Within r2SCAN+U, Cs₂FeO(PO₄) (space group Ama2, orthorhombic) is found to have a volume of 20.4 Å³/atom. Within r2SCAN, anhydrous cesium alum (space group P-3m1, trigonal) is found to have a volume of 15.4 Å³/atom. Within r2SCAN, Lu5Os3Ir8B2 (space group P-6m2) is found to have a volume of 16.0 Å³/atom. HoRuGe (holmium ruthenium germanide) (space group Pnma, orthorhombic) was studied in PBE, where its volume equals 18.7 Å³/atom. Within PBE, Y₂Co₃ intermetallic (space group Cmce, orthorhombic) is found to have a volume of 17.6 Å³/atom. Within r2SCAN+U, iron(III) oxyfluoride (space group Pbca, orthorhombic) is found to have a volume of 11.4 Å³/atom. Within r2SCAN+rVV10, Ba₄CdS₅ (barium cadmium sulfide) (space group R-3m, rhombohedral) is found to have a volume of 29.6 Å³/atom. Within r2SCAN, SrIn₄ intermetallic (space group C2/m, monoclinic) is found to have a volume of 29.2 Å³/atom. KGdGeS₄ (space group P2₁, monoclinic) was studied in r2SCAN+rVV10, where its volume equals 25.1 Å³/atom. Within r2SCAN+rVV10, NaLiIn2Po4 (space group I-4) is found to have a volume of 38.3 Å³/atom. Within PBE, UNb₃B₆ (uranium niobium boride) (space group R3m, rhombohedral) is found to have a volume of 10.9 Å³/atom. Pr4Lu2O9 (space group C2/m) was studied in r2SCAN, where its volume equals 15.2 Å³/atom.